Simulation summary

hydroxylated α-Al2O3(0001) termination with 15.3 μ-OH/nm², Si atom (in C4H12NSi; bonded to N and 2 C, and to O of the surface) of the adsorbed product of the step O-H* + SiMe2(NMe2)2 → O-SiMe2(NMe2)* + HNMe2, areal coverage of 0.73 per square nanometer by HSE06 ΔSCF on r²SCAN+rVV10 geometries (remark: not checked against measurements; the product may have lower forms) → core-level Si 2p3/2 binding-energy shift (relative to Si bonded to 2 N and 2 C in gaseous SiMe2(NMe2)2) -0.56 eV
dehydrated amorphous SiO2 with strained, exposed Si sites and 1.4 free OH/nm², Si atom (in SiH3; bonded to 3 H, and to O of the surface) of reacted trisilylamine (split into H6NSi2 (on Si) and SiH3 (on O)), areal coverage of 0.69 per square nanometer by r²SCAN ΔSCF on r²SCAN+rVV10 geometries (remark: not checked against measurements; one small patch, and a learned potential made the glass; the surface is metastable, as it has a lower form; other products may be lower) → core-level Si 2p3/2 binding-energy shift (relative to Si bonded to 3 H and N in gaseous SiH3(NSi2H6)) 0.09 eV, initial-state part of the Si 2p3/2 shift (relative to Si bonded to 3 H and N in gaseous SiH3(NSi2H6)) 0.81 eV, final-state (screening) part of the Si 2p3/2 shift (relative to Si bonded to 3 H and N in gaseous SiH3(NSi2H6)) -0.72 eV